First-principles data

Calculations on the reaction Ga-O + H2O → Ga-OH + H-O of one molecule with one Ga-O bond in a-Ga2O3 (after reaction at a single typical 1.84 Å bond, target Ga originally 5-fold coordinated by O, leaving O 3-fold by Ga at 99° and 129° to the bond) with r2SCAN+rVV10 (remark: a learned potential made the glass; other bonds change too; the attacked bond doesn't fully break) yield a Bader atomic charge Q of the attacked gallium centre of 1.98 e, a net Bader charge on the departing O of -1.29 e, a q_Bader(O of the molecule) of -1.30 e and a partial charge (Bader) on the transferred H of 0.62 e. Calculations on the reaction Ga-O + HF → Ga-F + H-O of one molecule with one Ga-O bond in a-InGaZnO4 (at one 1.91 Å bond picked for a low transition state, with the attacked Ga bonded to 5 O, and the leaving O to 2 Ga and 1 In at angles of 104° and 105° to the bond, in the product) with r2SCAN+rVV10 (remark: a learned potential made the glass; other bonds change too; the molecule falls apart with no barrier) yield a Bader atomic charge Q of the attacked gallium centre of 1.94 e, a net Bader charge on the departing O of -1.32 e, a q_Bader(F of the molecule) of -0.80 e and a partial charge (Bader) on the transferred H of 0.68 e.